Calculated properties

At the PBE0-D3(BJ)//ωB97X-D3(BJ) level, the gas-phase dissociative electron attachment e⁻ + TeCl(SMe) → TeCl⁻ + SMe (remark: not checked against measurements) shows a reaction threshold energy from thermochemistry at 0 K of -0.01 eV.
According to PBE0-D3(BJ)//ωB97X-D3(BJ), the electron-induced ion-pair dissociation of gaseous AlH$_3$(OH$_2$) into H$_2$O⁺ and AlH$_3$⁻ (remark: not checked against measurements) has a reaction threshold energy from thermochemistry at 0 K of 12.67 eV.
At the PBE0-D3(BJ)//ωB97X-D3(BJ) level, the gas-phase ion-pair formation e⁻ + GeCl3(NHtBu) → GeCl2(NHtBu)⁺ + Cl⁻ + e⁻ (remark: not checked against measurements) shows a reaction threshold energy from thermochemistry at 0 K of 7.57 eV.
According to ωB97M-V//ωB97X-D3(BJ), the gas-phase dissociative ionization e⁻ + MoO(NMe2)2 → Mo(NMe2)2 + O⁺ + 2 e⁻ (remark: not checked against measurements) has a reaction threshold energy from thermochemistry at 0 K of 20.51 eV.